[r2SCAN+U] SrNiTeO6 [P312, No. 149]: highest polar longitudinal frequency = 718 cm-1
[r2SCAN] EuBi2O4Cl [P4/mmm, No. 123], 300 K: frequency below which heat is carried in 100 nm grains (50%) = 74 cm-1, frequency below which heat is carried in 100 nm grains (90%) = 325 cm-1
[r2SCAN+rVV10] PdSe2 [P2_1/c, No. 14], 600 K: median speed (heat carriers along the best direction) = 2.3 km/s, median lifetime (heat carriers along the best direction) = 9.1 ps
[r2SCAN] Ti2Ir3In2 [R-3m, No. 166]: plasma energy = 3.7 eV, root mean square Fermi speed = 0.48 ×10⁶ m/s, coupling weighted logarithmic mean phonon energy = 14 meV, coupling weighted root mean square phonon energy = 19 meV, lambda times mean square phonon energy = 93 meV², phonon energy below which half of lambda lies = 14 meV
[r2SCAN+SOC] alpha-Hf2O(PO4)2 [C2/m, No. 12], p-type transport: Seebeck coefficient at 900 K (doping 1e+18 per cm³) = 814 μV/K, Seebeck coefficient at 900 K (doping 1e+19 per cm³) = 616 μV/K, Seebeck coefficient at 900 K (doping 1e+20 per cm³) = 418 μV/K, Seebeck coefficient at 900 K (doping 1e+21 per cm³) = 220 μV/K
[r2SCAN+rVV10] SrSb2O4 [C2/m], at 300 K: lattice thermal conductivity = 4.0 W/(m K), isotopically pure lattice thermal conductivity = 4.0 W/(m K), lattice thermal conductivity in 100 nm grains = 3.1 W/(m K), lattice thermal diffusivity = 2.1 mm²/s, isochoric heat capacity = 1.89 MJ/(m³ K), heat capacity weighted anharmonic linewidth percent of frequency = 3.2
[r2SCAN+SOC] Al5Sb3Te3 [Pmm2], electrons: highest power factor over relaxation time (with a coefficient of at least 100 microvolt per K, 300 K) = 15 ×10¹⁰ W/(m K² s)
[r2SCAN] X1-Y2SiO5: Frohlich mass (hole) = 4.6 m_e, Frohlich mass (electron) = 1.3 m_e
[r2SCAN and PBEsol+U] PdPt2F9 [C2, No. 5]: electronic permittivity = 6.60, ionic permittivity = 12.4, refractive index = 2.57, birefringence = 0.388, reflectance below the gap = 0.193, electronic polarisability = 25.6 Å³ per formula unit
[r2SCAN+rVV10 and r2SCAN] SrAl2Te4 [I422, No. 97] (remark: signs depend on the cell's orientation): piezoelectric stress coefficient (e14) = -0.08 C/m²
[HSE06+SOC] HfTi2Ni4Sb4 [I-42m, No. 121], electron carriers: Seebeck coefficient at 900 K (doping 1e+18 per cm³) = -220 μV/K, Seebeck coefficient at 900 K (doping 1e+19 per cm³) = -482 μV/K, Seebeck coefficient at 900 K (doping 1e+20 per cm³) = -314 μV/K, Seebeck coefficient at 900 K (doping 1e+21 per cm³) = -138 μV/K
[r2SCAN] Y3InO6 [Cmc21]: refractive indices for light polarised (along a) = 1.991, refractive indices for light polarised (along b) = 2.021, refractive indices for light polarised (along c) = 2.079
[r2SCAN] MgSiO3 perovskite: formation energy = -2.87 eV per atom; vs expt.: formation enthalpy -1457 kJ/mol, or -3.0206 eV/atom (Mg-perovskite, 298 K)
[r2SCAN] Ba2Sr(BO3)2 [C2/m, No. 12], 300 K: median free path (heat carriers) = 20 nm, median speed (heat carriers) = 2.5 km/s, median lifetime (heat carriers) = 6.2 ps
[PBEsol+SOC] β-WB [Cmcm, No. 63]: resistivity rise at 300 K = 0.40 % per K, resistivity at 77 K = 1.9 μΩ cm, resistivity of 8nm wire along best of three axes at 300 K = 20 μΩ cm, current weighted mean free path at 300 K = 5.6 nm, Drude lifetime at 300 K = 6.6 fs, electronic thermal conductivity by Wiedemann Franz at 300 K = 51 W/(m K)
[r2SCAN] RbBiF6 [R-3, No. 148]: vibrational free energy (50 K) = 42 meV/atom, vibrational free energy (100 K) = 37 meV/atom, vibrational free energy (200 K) = 17 meV/atom, vibrational free energy (298 K) = -12 meV/atom, vibrational free energy (600 K) = -143 meV/atom, vibrational free energy (1000 K) = -374 meV/atom
[r2SCAN+rVV10 and r2SCAN] Ba4SnTe5 [I4, No. 79]: mean longitudinal polar phonon = 14 meV
[r2SCAN] L12 TiIr3, 600 K: median free path (heat carriers) = 22 nm, median speed (heat carriers) = 2.6 km/s, median lifetime (heat carriers) = 7.2 ps
[r2SCAN] LuScO3 [Pnma]: strongest infrared line = 343 cm-1, strongest infrared line's intensity = 565 km/mol, total infrared intensity = 5007 km/mol, highest polar longitudinal frequency = 711 cm-1
[HSE06+SOC] CaBi4S7 [Cm], electrons: Seebeck coefficient at 600 K (doping 1e+18 per cm³) = -473 μV/K, Seebeck coefficient at 600 K (doping 1e+19 per cm³) = -277 μV/K, Seebeck coefficient at 600 K (doping 1e+20 per cm³) = -101 μV/K
[r2SCAN] Zn3GaAlSe6 [R3, No. 146]: strongest Raman line = 125 cm-1, strongest Raman line percent of area = 36, strongest Raman line efficiency = 680 ×10⁻⁹ per cm per sr, total Raman efficiency = 1900 ×10⁻⁹ per cm per sr, mean electronic permittivity = 6.12
[HSE06+SOC] MgCdZn2Se4 [I-42m, No. 121], electron carriers: highest power factor over relaxation time (300 K) = 1.6 ×10¹⁰ W/(m K² s), highest power factor over relaxation time (600 K) = 4.3 ×10¹⁰ W/(m K² s), highest power factor over relaxation time (900 K) = 7.8 ×10¹⁰ W/(m K² s)
[HSE06+SOC] SrNb2O6 [C2/m, No. 12], p-type transport: highest power factor over relaxation time (300 K) = 24 ×10¹⁰ W/(m K² s), highest power factor over relaxation time (600 K) = 36 ×10¹⁰ W/(m K² s), highest power factor over relaxation time (900 K) = 39 ×10¹⁰ W/(m K² s)
[r2SCAN+SOC] K2PdAs2 [Cmcm, No. 63], electron carriers (remark: The undoped crystal's own electrons and holes change the coefficient by 10 μV/K or more up to 10¹⁸ per cm³ at 600 K and up to 10¹⁹ at 900 K, and the second set's often at heavier doping and lower temperature too. Those values hang on the gap, and on giving electrons and holes the same relaxation time. r2SCAN usually makes a gap too narrow. HSE06 gives these bands a gap of 1.53 eV): Seebeck coefficient at 600 K (doping 1e+18 per cm³) = -687 μV/K, Seebeck coefficient at 600 K (doping 1e+19 per cm³) = -542 μV/K, Seebeck coefficient at 600 K (doping 1e+20 per cm³) = -344 μV/K, Seebeck coefficient at 600 K (doping 1e+21 per cm³) = -153 μV/K
[r2SCAN] AuCu3-type YPt3: phonon energy below which half of the resistivity at 77 K lies = 12 meV
[r2SCAN+rVV10] Cs2AgAuCl6 [I4/mmm, No. 139], 300 K: lattice thermal conductivity within one 100 nm grain (a) = 0.50 W/(m K), lattice thermal conductivity within one 100 nm grain (b) = 0.50 W/(m K), lattice thermal conductivity within one 100 nm grain (c) = 0.39 W/(m K)
[r2SCAN+U] MnAl2O4 spinel [Fd-3m]: magnetic moment = 0.00 μB per atom
[r2SCAN] BaNd2PdO5 [P4/mbm, No. 127], 300 K: frequency below which heat is carried (50%) = 59 cm-1, frequency below which heat is carried (90%) = 273 cm-1
[r2SCAN+SOC] C10H12N2O4Zn [P2/c], holes (remark: The holes are so heavy that they may hop rather than move in bands, which the calculation assumes): Seebeck coefficient at 600 K (doping 1e+18 per cm³) = 786 μV/K, Seebeck coefficient at 600 K (doping 1e+19 per cm³) = 588 μV/K, Seebeck coefficient at 600 K (doping 1e+20 per cm³) = 389 μV/K, Seebeck coefficient at 600 K (doping 1e+21 per cm³) = 194 μV/K
[r2SCAN+rVV10] ZnMnTe2 [P-4m2] (remark: without LO-TO splitting): highest zone-center phonon = 204 cm⁻¹
[r2SCAN+SOC] Sc2GeTe4 [C2/m] (remark: The undoped crystal's own electrons and holes change the coefficient by 10 μV/K or more up to 10¹⁹ per cm³ at 600 K and up to 10²⁰ at 900 K, and the second set's often at heavier doping and lower temperature too. Those values, of which some even have their sign reversed, hang on the gap, and on giving electrons and holes the same relaxation time. r2SCAN usually makes a gap too narrow. HSE06 gives these bands a gap of 0.66 eV): undoped Seebeck coefficient (300 K) = -198 μV/K, undoped Seebeck coefficient (600 K) = -115 μV/K, undoped Seebeck coefficient (900 K) = -78 μV/K
[r2SCAN] Ag2B2SeS3 [C2, No. 5], 600 K: median free path (heat carriers) = 1.3 nm, median speed (heat carriers) = 1.7 km/s, median lifetime (heat carriers) = 1.2 ps